{"compound": "Fe2Hf3Nb", "space_group": "P4/mmm", "method": "DFT (r2SCAN)", "mean spins by Hirshfeld partitioning (Fe) [μB]": 1.16}
{"compound": "Fe2VGa", "space_group": "P4/mmm", "method": "DFT (r2SCAN)", "mean spins by Hirshfeld partitioning (Fe) [μB]": 2.11}